DFT results

Calculations on Cd2MnO4 (space group Fmmm, #69) (pressure: 5 GPa) with LDA yield a V/N of 10.7 A^3/atom. Calculations on Al4SbPS3 (space group P-6m2, #187) (pressure: 8 GPa) with r2SCAN+D4 yield a V/N of 18.8 A^3/atom. With LDA, we obtain for a sheet of BiSb3S6 (+2% uniaxial strain in its plane, at right angles to a shortest lattice vector) a calculated minimum vertical band gap of 1.466 eV. Calculations on ThGa2 (space group I41/amd) with MACE-MPA-0 (machine-learned potential) yield a softest optical mode frequency at q = 0 (negative if unstable) of 56.69 1/cm.